| crystal | symmetry | system | functional | result |
|---|---|---|---|---|
| BaAl2TiO6 | P4/mmm | - | GW (G₀W₀@r2SCAN) | theoretical minimum direct band gap 1.625 eV |
| Ga6AlN2As5 | Cm | -3.6% uniaxial strain along [010] | HSE06 hybrid DFT | theoretical minimum direct band gap 0.561 eV; elastic strain energy 11.40 meV/atom; uniaxial stress (tension positive) -5.399 GPa |
| CdHg5S5Se | P3m1 | - | M06-HF | theoretical minimum direct band gap 5.074 eV |
| In₃Al₃P₂As₄ | No. 156 | under biaxial strain of +0.75% in the (0001) plane | HSE06 hybrid DFT | theoretical minimum direct band gap 1.354 eV; hole effective mass (harmonic mean over directions) 0.225 m_0; elastic strain energy 1.264 meV/atom; average in-plane normal stress (+ tensile, − compressive) 1.067 GPa |
| Na₂HI | No. 123 | - | HSE06 hybrid DFT | theoretical minimum direct band gap 3.934 eV; optical transition energy (median) 7.692 eV |
| ordered AgAl₀.₅Ga₀.₅Se₂ | No. 82 | - | HSE06 hybrid DFT | theoretical minimum direct band gap 1.893 eV; optical transition energy (median) 6.240 eV |
| barium antimonate | No. 15 | - | HSE06 hybrid DFT | theoretical minimum direct band gap 4.170 eV |
| Sn₃PbO₈ | No. 6 | under biaxial strain of +1% in the (001) plane | CAM-B3LYP | theoretical minimum direct band gap 4.826 eV; optical transition energy (median) 12.50 eV |